Simulation summary

r²SCAN+U gives FeCrTeO$_{6}$ in P4$_{2}$nm a theoretical logarithmic volume derivative of the minimum direct bandgap of -0.77 eV, a volume scaling exponent of the magnetic moment of 0.17 and a bulk modulus under hydrostatic loading of 210 GPa.